NaLiMgO2 in P3m1; DFT-r2SCAN; hole effective mass in the ab plane: 2.2 m₀
Y2MoRu5B2 in P4/mbm, tetragonal; DFT-r2SCAN; mean atomic volume: 14.2 Å³ per atom